First-principles data

rVV10 run on rhombohedral Ti2PdTe3Se3 [#146], on the lattice of PdPt2Te3Se3 finished: density of states within about 0.2 eV of the Fermi level = 0.670 states/eV per atom
HSE06 run on orthorhombic Ti4AgAl3 [#47] finished: density of states within about 0.2 eV of the Fermi level = 0.661 states/eV per atom
AM05 run on orthorhombic Pd3In [#59] finished: density of states within about 0.2 eV of the Fermi level = 0.417 states/eV per atom
r2SCAN+SOC run on monoclinic YScAg4 [#12] finished: density of states within about 0.2 eV of the Fermi level = 0.380 states/eV per atom
HSE06 run on LaPdSi [I41md] finished: density of states within about 0.2 eV of the Fermi level = 0.449 states/eV per atom, shear modulus (Hill average) = 30.62 GPa, Young's modulus (Hill average) = 83.23 GPa, elastic constant C11 = 135.5 GPa, elastic constant C12 = 73.89 GPa, elastic constant C13 = 77.57 GPa
r2SCAN run on tetragonal TaVSi2P2 [#99] finished: density of states within about 0.2 eV of the Fermi level = 0.238 states/eV per atom
HSE06 run on V2W2CN [I-4m2], on the lattice of Ti2W2CN finished: density of states within about 0.2 eV of the Fermi level = 0.518 states/eV per atom
rSCAN run on tetragonal CaYSe2 [#123] finished: density of states within about 0.2 eV of the Fermi level = 0.297 states/eV per atom, mean Fermi velocity = 7.909 10⁵ m/s
BEEF-vdW run on hexagonal SrAuSb [#187], -0.8% uniaxial strain along [11-20] finished: density of states within about 0.2 eV of the Fermi level = 0.116 states/eV per atom, energy relative to the unstrained cell = 0.504 meV/atom, uniaxial stress, positive in tension = -0.651 GPa
r2SCAN run on Lu2N [P-3m1], on the lattice of Y2N finished: density of states within about 0.2 eV of the Fermi level = 0.908 states/eV per atom, mean Fermi velocity = 2.962 10⁵ m/s, Drude plasma energy (mean over directions) = 3.312 eV, Drude plasma energy (in the basal plane) = 3.447 eV, Drude plasma energy (along c) = 3.026 eV, resistivity times mean free path, ρλ (mean over directions) = 15.07 10⁻¹⁶ Ω m²
r2SCAN+D3(BJ) run on trigonal WVS3Se [#156] finished: density of states within about 0.2 eV of the Fermi level = 0.215 states/eV per atom, spin polarisation near the Fermi level = -68.17 %, largest spin moment on one atom = 0.939 μB
WC run on hcp Ir [#194] finished: density of states within about 0.2 eV of the Fermi level = 1.181 states/eV per atom
BEEF-vdW run on GaAl3N3As [P3m1] finished: density of states within about 0.2 eV of the Fermi level = 0.156 states/eV per atom
PBEsol run on orthorhombic HfV3C2N2 [#47] finished: density of states within about 0.2 eV of the Fermi level = 0.587 states/eV per atom, shear modulus (Hill average) = 180.1 GPa, Young's modulus (Hill average) = 445.9 GPa, Poisson's ratio (Hill average) = 0.238, longitudinal speed of sound in a polycrystal = 7.924 km/s, transverse speed of sound in a polycrystal = 4.646 km/s
HSE06 run on orthorhombic La2AgAu [#38] finished: density of states within about 0.2 eV of the Fermi level = 0.614 states/eV per atom, mean Fermi velocity = 4.096 10⁵ m/s
r2SCAN+SOC run on tetragonal Pt2CoAl3 [#123], +1.5% uniaxial strain along [110] finished: density of states within about 0.2 eV of the Fermi level = 0.527 states/eV per atom, energy relative to the unstrained cell = 1.631 meV/atom, uniaxial stress, positive in tension = 2.542 GPa